Simulation summary

Compound & Case & Theory & Remark & Result \\
\hline
reaction HI* + Br* → HBr* + I* on Mo(110) precovered with 6.2 Br per nm² & cell cross-section 1.12 nm^2 & harmonic transition-state theory on RPBE//rev-vdW-DF2 & the layer rearranges into a higher form than its reference, and a lower one may exist; the path may rise further; only an estimate, as no saddle converged & common logarithm of the rate constant of the forward reaction in s⁻¹ per site, at 200 °C and unit coverages 1.8; common logarithm of the rate constant of the forward reaction in s⁻¹ per site, at 300 °C and unit coverages 3.6; common logarithm of the rate constant of the forward reaction in s⁻¹ per site, at 400 °C and unit coverages 4.9; log10 of the reverse reaction rate per site in s⁻¹ at unit coverages and 300 °C 3.2 \\
bond scission of adsorbed CH$_3$N(C)CH$_3$ that gives CH$_3$N(C)CH$_2$* and H* on ruthenium (0001) & - & harmonic transition-state theory on RPBE//rev-vdW-DF2 & - & base-10 logarithm of the forward reaction rate constant in s⁻¹ at 200 °C 3.2; base-10 logarithm of the forward reaction rate constant in s⁻¹ at 300 °C 4.8; base-10 logarithm of the forward reaction rate constant in s⁻¹ at 400 °C 5.9; log10 of the reverse reaction rate per site in s⁻¹ at unit coverages and 300 °C 5.8 \\
the reaction Rh(C2H4)2(Cp)* → Rh(cyclo[CCHCHCHCH])(C2H4)2* + H* on Rh(211) precovered with 15.7 H per nm² & 1.78 nm² cell & harmonic transition-state theory on r2SCAN+rVV10//rev-vdW-DF2 & the same calculation in rev-vdW-DF2 missed its lab check on clean surfaces' barriers; the slab's lower magnetic state isn't used; may be too fast, as any rise to the separated fragments isn't counted & base-10 logarithm of the forward reaction rate constant in s⁻¹ at 200 °C 10.0; base-10 logarithm of the forward reaction rate constant in s⁻¹ at 300 °C 10.5; base-10 logarithm of the forward reaction rate constant in s⁻¹ at 400 °C 10.9 \\
reaction Mo((CH3)3CN)2(N(CH3)2)2* → Mo(CH3C(CH2)(CH3)N)((CH3)3CN)(N(CH3)2)2* + H* on Si-terminated tetragonal MoSi2(112) & - & harmonic transition-state theory on r2SCAN+rVV10//rev-vdW-DF2 & the same calculation in rev-vdW-DF2 missed its lab check on barriers & base-10 logarithm of the forward reaction rate constant in s⁻¹ at 200 °C -6.1; base-10 logarithm of the forward reaction rate constant in s⁻¹ at 300 °C -2.9; base-10 logarithm of the forward reaction rate constant in s⁻¹ at 400 °C -0.6; log10 of the reverse reaction rate per site in s⁻¹ at unit coverages and 300 °C -8.1; log10 of the probability of reaction per surface impingement from the gas at 300 °C 0.0 \\
CHC(CF$_3$)O* dissociation into CF$_3$CO* and CH* on Ir(211) & - & harmonic transition-state theory on optB88-vdW//rev-vdW-DF2 & the same calculation in rev-vdW-DF2 missed its lab check on barriers & base-10 logarithm of the forward reaction rate constant in s⁻¹ at 200 °C 3.5; base-10 logarithm of the forward reaction rate constant in s⁻¹ at 300 °C 5.2; base-10 logarithm of the forward reaction rate constant in s⁻¹ at 400 °C 6.4; log10 of the reverse reaction rate per site in s⁻¹ at unit coverages and 300 °C 0.3 \\
the reaction Al(N(CH3)2)3* → Al(N(CH3)2)2* + N(CH3)2* on Al-terminated θ-CuAl2(001) & - & harmonic transition-state theory on optB88-vdW//rev-vdW-DF2 & the same calculation in rev-vdW-DF2 missed its lab check on barriers & base-10 logarithm of the forward reaction rate constant in s⁻¹ at 200 °C 4.7; base-10 logarithm of the forward reaction rate constant in s⁻¹ at 300 °C 6.2; base-10 logarithm of the forward reaction rate constant in s⁻¹ at 400 °C 7.3; log10 of the reverse reaction rate per site in s⁻¹ at unit coverages and 300 °C 6.6; log10 of the probability of reaction per surface impingement from the gas at 300 °C 0.0 \\